We ran optPBE-vdW on Cr₇Mo₄Ta₂V₂W (space group I-42m) (remark: doubtful: it includes the strain energy of another functional's geometry) and found that its heat of formation is 0.03 eV per atom.

We ran BEEF-vdW on Ga₅Mg (space group C2/m) and found that its theoretical energy gap is 0.00 eV.

When a (11-20)-oriented Cd₂In₂O₅ surface (space group R3m) (thickness t = 7.1 Å) is calculated with HSEsol+SOC, the ionization potential is 6.58 eV.

We ran r2SCAN+D4 on a (100)-oriented ordered AgIn₀.₅Ga₀.₅SeTe surface (space group C2) (thickness t = 6.2 Å) (remark: doubtful: it includes the strain energy of another functional's geometry) and found that its surface formation energy is 0.60 J/m^2.

When the (100) surface of BaHAt (space group P4/nmm) (7.1 Å film) is calculated with DFT (r2SCAN), the CBM depth below vacuum is 1.47 eV.

When Ba3In2O5Te (space group P4/mmm) is calculated with r2SCAN0, the theoretical energy gap is 1.68 eV.

We ran DFT (PBEsol) on the neutral Ru vacancy in RuV₃ (space group Fm-3m) (32 atoms/cell) and found that its electronic density of states near the Fermi level (within about 0.4 eV) is 0.913 states/eV per atom.

When the neutral O vacancy (site 2 of 4) in B₂Ba₂ClO₆Y (space group P2₁/m) (48 atoms/cell) is calculated with GW (G0W0 from HSE06), the theoretical largest eigenvalue gap in the neighborhood of the Fermi level is 4.476 eV and the theoretical E_LUMO − E_HOMO is 4.476 eV.

We ran DFT (PBEsol) on ScInS2 (space group P63/mmc) and found that its mean atomic volume is 21.4 Å3/atom.

We ran DFT (r2SCAN) on a (11-20)-oriented Al₂NiPd₃Zr₂ surface (space group P3m1) (thickness t = 8.4 Å) and found that its work function is 4.31 eV.

We ran HSE03 on the (110) surface of Ca3SnSe4 (space group P4/mmm) (14.7 Å film) and found that its theoretical energy gap is 1.00 eV.

We ran DFT (PBEsol) on a (0001)-oriented CoRu₄ surface (space group R-3m) (thickness t = 10.6 Å) (remark: doubtful) and found that its net magnetic moment μ is 0.23 μ_B/atom.

We ran optPBE-vdW on Mn2PtNi5 (space group Pbam) and found that its electronic density of states near the Fermi level (within about 0.4 eV) is 1.076 states/eV per atom, its electron spin polarization in an energy window around E_F is 17.01 % and its maximum atom-resolved spin moment is 3.164 μB.

When Ag2HgSnS2Se2 (space group P1) is calculated with DFT (PBEsol), the mean atomic volume is 25.6 Å3/atom.

When a neutral Na-on-Si antisite in NaLiSiH6 (space group P312) (72-atom cell, from the pure elements) is calculated with DFT (PBEsol), the formation enthalpy is 6.00 eV.

We ran DFT (r2SCAN) on a (010)-oriented TiW surface (space group Cmme) (thickness t = 4.5 Å) and found that its mean nearest-neighbour distance is 2.621 Å, its film thickness t from the outermost nuclear positions is 2.201 Å and its shortest nearest-neighbor distance is 2.615 Å.